Compound & Symmetry & Case & Functional & Remark & Result & experiment \\
\hline
α-V$_2$O$_5$ & - & (010) slab, 11.6 Å film & r²SCAN & - & mean distance to the nearest neighbour 1.698 Å; distance between the film's outermost nuclei 10.16 Å; shortest distance between two atoms 1.590 Å & - \\
monoclinic CaCH$_2$O$_3$Cl & C2/m, No. 12 & neutral $\mathrm{V_{Cl}}$, 32-atom cell & GGA-PBEsol & - & calculated widest gap near the Fermi level 3.183 eV; calculated gap between filled and empty levels 0.000 eV & - \\
monoclinic TaMoS$_4$ & C2/m, No. 12 & two-dimensional crystal, 1 layer & rev-vdW-DF2 & - & work function 6.1 eV & - \\
wurtzite CdTe & P63mc & neutral Cd vacancy, 36-atom cell & GGA-PBEsol & doubtful & net spin moment of the cell 0.460 μB; largest spin moment on one atom 0.036 μB & - \\
YCN & C2/m & (010) surface, 9.3 Å film & r²SCAN & - & electron affinity 2.4 eV & - \\
rutile MgF$_2$ & - & $\mathrm{O_{F}}$, under -2.4% of biaxial strain in the (001) plane, 6.25% O & HSE06@PBE & - & calculated gap between filled and empty levels 4.294 eV; net spin moment of the cell 1 μB; largest spin moment on one atom 0.508 μB & - \\
tetragonal Ca$_4$SiGe & P4/mmm, No. 123 & (101) slab, 4.1 Å film & GGA-PBEsol & - & ionization energy 2.8 eV & - \\
TaSbO5 & Pm & - & GGA-PBEsol & - & lattice constant a 3.862 Å; lattice constant b 3.826 Å; lattice constant c 6.738 Å & - \\
mikasaite (Fe$_2$S$_3$O$_{12}$) & - & $\mathrm{Al_{Fe}}$ (site 2 of 2), 1 in 4 & GGA-PBE & - & net spin moment of the cell 15 μB; largest spin moment on one atom 4.038 μB & - \\
cubic Fe & Fm$\bar{3}$m, No. 225 & (110) slab, 4.8 Å film & GGA-PBE & doubtful: it includes the strain energy of another functional's geometry & surface energy 3.1 J/m2 & Fe (δ, Im-3m): mean surface energy 2.22 J/m² (high temperature, near melting point) \\
Bi2O3 & P-421c & (001) surface, 5.5 Å film & r2SCAN+rVV10 & - & ionization energy 6.7 eV & - \\
monoclinic Al$_6$As$_4$SbP & Cm, No. 8 & - & HSE06@PBE & - & calculated smallest direct gap 2.141 eV & - \\